Within r2SCAN + SOC, Li$_2$Ti$_2$CoIrGe$_2$ (space group P$\bar{4}$m2) is found to have a valence spin splitting of 0.00 meV and a conduction spin splitting of 37 meV.
Sr2TiMoO6 (space group C2/m, #12) was studied in r2SCAN+U, where its hole mass (at 9° from a) equals 3.9 m_e, its hole mass (at 9° from the normal to the ab plane) equals 4.0 m_e and its hole mass (along b) equals 8.2 m_e.